DFT results

Formula; Symmetry; System; Theory; Remark; Spin-up minus spin-down electron count in the atom's Voronoi cell [electrons]
c-Si; -; Zr(i) defect, charge +2, spin 1, about C3v symmetry, nucleus: Si with 4 Si at 2.32 to 2.46 Å and 1 Zr at 2.57 Å, 2.57 Å from the atom with the most spin; DD-PBE0 on HSE06 geometries; -; 0.074
alpha-quartz O2Si; -; Va(O)-Sn(Si) pair, charge +1, spin 1/2, about C1 symmetry, nucleus: Si with 4 O at 1.60 to 1.62 Å, 3.29 Å from the atom with the most spin; r2SCAN on HSE06 geometries; this charge is never the stable one; 0.005
4H-CSi; -; Fe(Si) defect, 4H polytype, charge -2, spin 2, on the hexagonal site of Si, about Cs symmetry, nucleus: Si with 4 C at 1.82 to 1.91 Å, 3.07 Å from the atom with the most spin, mean of 3 alike; r2SCAN on HSE06 geometries; sensitive to the k-mesh; 0.024
beta-N4Si3; -; O(i)-Ge(Si) pair, charge -1, spin 1/2, about C1 symmetry, nucleus: Si with 4 N at 1.72 to 1.75 Å, 2.98 Å from the atom with the most spin; PBEsol on HSE06 geometries; this charge is never the stable one; 0.001
monoclinic HfO2; P21/c; H(i)-H(i) pair, charge -1, spin 1/2, about Ci symmetry, nucleus: Hf with 7 O at 2.05 to 2.25 Å, 4.62 Å from the atom with the most spin, mean of 2 alike; r2SCAN on HSE06 geometries; this charge is never the stable one; 0.007